First-principles data

Q: What does r2SCAN+U give for MgFeCr4O8 (magnesium iron chromium oxide) in Cm?
A: The net moment is 0.14 μB/atom.

Task: estimate the r2SCAN+U+rVV10 result for NiSnF6·6H2O in R-3.
Answer: other spins edge below the valence band top 0.18 eV and other spins edge above the conduction band bottom 0.01 eV

Task: estimate the r2SCAN result for ordered LaGa0.5Al0.5O3 in C2/m.
Answer: electrons per atom (filled shells, La 5d) 1.1, band centre from the valence band top (filled shells, La 5d) -2.39 eV, electrons per atom (filled shells, La 4f) 0.2, band centre from the valence band top (filled shells, La 4f) -1.54 eV, electrons per atom (filled shells, Ga 4s) 0.5 and band centre from the valence band top (filled shells, Ga 4s) -6.14 eV

Q: What does r2SCAN give for Ti3PdO in I4/mcm?
A: The colour CIELAB (L*) is 76, the colour CIELAB (a*) is 2, the colour CIELAB (b*) is -2 and the colour CIELAB (C*) is 3.

Task: estimate the r2SCAN result for Y2Cu4ZnGe3 in P-4m2.
Answer: absorption of a small sphere in water (400 to 700 nm) 18 μm²/μm³ and absorption of a small sphere in water (700 to 1350 nm) 7.3 μm²/μm³

Q: What does r2SCAN give for Rb2Pd3S4 (rubidium palladium sulfide) in Fmmm?
A: The electrons per atom (filled shells, Rb 4p) is 6.0, the band centre from the valence band top (filled shells, Rb 4p) is -11.21 eV, the electrons per atom (filled shells, Pd 4d) is 8.9, the band centre from the valence band top (filled shells, Pd 4d) is -2.56 eV, the electrons per atom (filled shells, S 3p) is 4.7 and the band centre from the valence band top (filled shells, S 3p) is -2.97 eV.

Task: estimate the r2SCAN shifted to the HSE06 gap + SOC result for Na3PaI2Cl6 in C2/m.
Answer: theoretical onset above band gap 0.10 eV, onset of direct absorption at 10 per μm 3.07 eV, direct absorption at 589 nm 0.31 per μm and efficiency of an ideal solar cell 0.5 μm thick by direct absorption 19.9 %

Q: What does r2SCAN give for AcAlNpO6 in P312?
A: The theoretical band gap is 2.02 eV.

Q: What does r2SCAN give for Ca6Cu3Ge5 (calcium copper germanide) in Cm?
A: The states at the Fermi level per eV per atom of its element (Ca 3d) is 0.29, the states at the Fermi level per eV per atom of its element (Cu 3d) is 0.094, the states at the Fermi level per eV per atom of its element (Ge 4s) is 0.009 and the states at the Fermi level per eV per atom of its element (Ge 4p) is 0.35.

Task: estimate the r2SCAN result for LiPd2Al4 in R-3m.
Answer: states at the Fermi level 0.29 per eV per atom

Q: What does r2SCAN+U give for Sr4MnSnO8 (strontium manganese tin oxide) in P4/mmm?
A: The shear modulus is 77.7 GPa, the Young's modulus is 195 GPa, the Poisson ratio is 0.25, the density is 5.57 g/cm³, the hydrostatic bulk modulus is 131 GPa and the universal anisotropy index is 0.08.

Task: estimate the r2SCAN result for Rb5Pu3O12 (rubidium plutonium oxide) in P-62m.
Answer: nearest neighbours (Pu–O) 1.85 Å and nearest neighbours (Rb–O) 2.87 Å

Q: What does r2SCAN give for ordered Ba0.25Sr0.75Pd2 in R3m?
A: The unscreened plasma energy of free electrons is 2.52 eV, the lowest plasmon is 7.96 eV, the sunlight absorbed by an opaque piece is 47 %, the daylight through a 10 nm film is 23 %, the width of hyperbolic range is 0.00 eV and the mean interband ε2 from 800 to 2500 nm is 25.

Q: What does r2SCAN give for CoMnCr2Se6 (cobalt manganese chromium selenide) in R3?
A: The magnetisation is 0.60 T and the spin polarisation at Fermi level is 97 %.

Task: estimate the r2SCAN result for Mg4InGa2 in R-3m.
Answer: resistivity times mean free path along worst axis 17.6 ×10⁻¹⁶ Ω m²

Task: estimate the r2SCAN result for KGdMnSe3 (potassium gadolinium manganese selenide) in Cmcm.
Answer: mean spins with what they induce (Gd) 6.99 μB and mean spins with what they induce (Mn) 4.85 μB

Task: estimate the r2SCAN result for Eu2PdAuIn4 intermetallic in Amm2.
Answer: magnetisation 0.87 T and spin polarisation at Fermi level 38 %

Q: What does r2SCAN+rVV10 give for C8H12Cu2O8P2 in P21/c?
A: The mean Bader basin volume (Cu) is 10.2 Å³, the mean Bader basin volume (H) is 4.8 Å³, the mean Bader basin volume (C) is 10.7 Å³, the mean Bader basin volume (P) is 3.5 Å³ and the mean Bader basin volume (O) is 15.0 Å³.

Q: What does r2SCAN give for V2FePt8 intermetallic in C2/m?
A: The electrons per atom (filled shells, V 3d) is 3.8, the band centre from the Fermi level (filled shells, V 3d) is -2.38 eV, the electrons per atom (filled shells, Fe 3d) is 6.4, the band centre from the Fermi level (filled shells, Fe 3d) is -3.91 eV, the electrons per atom (filled shells, Pt 5d) is 8.9 and the band centre from the Fermi level (filled shells, Pt 5d) is -3.79 eV.

Task: estimate the r2SCAN result for MgHfCo4 intermetallic in F-43m.
Answer: permittivity at 633 nm (ε1) -7.1 and permittivity at 633 nm (ε2) 22

Task: estimate the r2SCAN+U result for Li2CuO2 (lithium copper oxide) in Immm.
Answer: Curie Weiss temperature 23 K

Task: estimate the r2SCAN result for CaAg2Ga5 intermetallic in Immm.
Answer: reflectance (450 nm) 70 %, reflectance (550 nm) 72 %, reflectance (633 nm) 71 % and reflectance (650 nm) 71 %

Q: What does r2SCAN give for PtInGa2 intermetallic in Cmcm?
A: The absorption of a small sphere in water (400 to 700 nm) is 10 μm²/μm³ and the absorption of a small sphere in water (700 to 1350 nm) is 3.4 μm²/μm³.

Task: estimate the r2SCAN+rVV10 result for CuPtS4 (copper platinum sulfide) in C2/c.
Answer: states at the Fermi level per eV per atom of its element (Cu 3d) 0.24, states at the Fermi level per eV per atom of its element (Pt 5d) 0.12 and states at the Fermi level per eV per atom of its element (S 3p) 0.19